Calculations on HfTaGe₂ [P4/mmm] with WC yield a cell volume per atom of 18.5 Å3/atom.

With PBE, we obtain for Hf10VSb5 [I422] a lattice parameter a of 11.06 Å and a unit cell dimension c of 5.586 Å.

Calculations on Cs₂ClBr [P4mm] (-1% (001) biaxial strain) with PBE yield a strain energy per atom of 1.116 meV per atom and an average in-plane stress (tensile positive) of -0.340 GPa.

With PET-OMat-S (machine-learned potential), we obtain for FeCoGeSi [P2₁] a formation energy from the elements of -0.32 eV per atom.

With PET-OMat-S+D3(BJ) (machine-learned potential), we obtain for Ge3Si3N8 [R3] a cell volume per atom of 10.5 Å3/atom.

Calculations on Hg₃SeTe₂ [C222] with LDA yield a DOS near E_F (about ±0.2 eV) of 0.033 states/eV per atom.

With MACE-MPA-0 (machine-learned potential), we obtain for AgLiTa2S6 [Cmmm] a polycrystalline shear modulus in the Voigt-Reuss-Hill approximation of 18.82 GPa, a polycrystalline Young's modulus (Hill) of 52.29 GPa, a Poisson's ratio (Hill) of 0.389, an aggregate compressional wave velocity V_P of 4.399 km s⁻¹, a S-wave velocity of the polycrystalline material of 1.872 km s⁻¹ and a θ_D from the mean sound velocity of 229.5 K.

Calculations on ZrTa3Nb4N8 [P3m1] (+1% biaxial strain in the (0001) plane, other dimensions held) with r²SCAN yield a mean nearest-neighbour distance of 2.220 Å, a shortest Nb–neighbor distance in the first coordination shell of 2.190 Å and a maximum distance from Nb to its first-shell neighbors of 2.246 Å.